Calculations on a Si atom (in C3H9Si; bonded to 3 C, and to Pd of the surface) of reacted SiHMe3 (split into C3H9Si (on Pd) and H (on Pd)) on clean Pd(111) (0.95 nm⁻² coverage) with r²SCAN+rVV10 (remark: other products may be lower) yield a d_Si-C of 1.88 angstrom, a Si–Pd bond length to the surface of 2.31 angstrom and a vertical offset Δz from the highest non-H atom of the pre-adsorption surface of 2.4 angstrom.